Calculated properties

* NpKO3 [Pnma, #62]: r2SCAN+U nearest neighbours (Np–O) 2.01 Å, nearest neighbours (K–O) 2.91 Å